DFT results

TASK predicts that Ag substituting for Cu in Cu2ZnGeS3Te (Cm) (1 in 8) has a calculated widest band gap in the vicinity of the Fermi level of 0.861 eV and a calculated HOMO-LUMO gap of 0.861 eV.
PBEsol0 predicts that Sr2ZnNSb (P2_1/m) has a calculated widest band gap in the vicinity of the Fermi level of 1.641 eV and a calculated HOMO-LUMO gap of 1.641 eV.
HISS+SOC gives a sheet of NaSnBr3 a calculated widest band gap in the vicinity of the Fermi level of 3.204 eV and a calculated HOMO-LUMO gap of 3.204 eV.
DFT (r2SCAN) gives a neutral Se self-interstitial (Se_i) in Cd3Zn3S5Se (P1) (24-atom simulation cell) a calculated widest band gap in the vicinity of the Fermi level of 1.552 eV and a calculated HOMO-LUMO gap of 1.552 eV.
SCAN0 gives a neutral Y-on-Sc antisite (site 5 of 6) in YSc6GaN8 (Pmm2) (32-atom cell) (remark: doubtful: the cells may differ in a second way, such as a distortion that only some of them made, so their differences needn't come from the stated change) a calculated widest band gap in the vicinity of the Fermi level of 2.232 eV and a calculated HOMO-LUMO gap of 2.232 eV.
hybrid DFT (HSE06) predicts that Ti substituting for Sc (site 2 of 2) in Sc2CdSnO6 (R3) (1 in 8) has a calculated widest band gap in the vicinity of the Fermi level of 2.951 eV, a calculated HOMO-LUMO gap of 1.269 eV, a total spin magnetic moment of the cell of 1 μB and a largest single-site spin moment (m_max) of 0.887 μB.
hybrid DFT (HSE06) predicts that a neutral S self-interstitial (S_i) in ordered MgS0.5Te0.5 (R3m) (64-atom simulation cell) has a calculated widest band gap in the vicinity of the Fermi level of 2.404 eV and a calculated HOMO-LUMO gap of 2.404 eV.
r2SCAN+rVV10 gives neutral Mn on the Ge site (MnGe) in YMnGeO5 (P-1) (32-atom simulation cell) a calculated widest band gap in the vicinity of the Fermi level of 0.787 eV and a calculated HOMO-LUMO gap of 0.787 eV.